First-principles data

In3S4 [I41/amd], Cr_In (6-fold site), sublattice concentration 1/12 | GGA-PBEsol | lattice parameter a: 7.678 angstrom | c lattice constant: 10.85 angstrom | ⟨d_NN⟩ (dopant site, 6-fold coordination): 2.368 angstrom | volume change per atom: -3.765 %
AgHfZr2 [P4/mmm] | HSE | D(E) averaged from about 0.2 eV below to about 0.2 eV above E_F: 0.618 states/eV per atom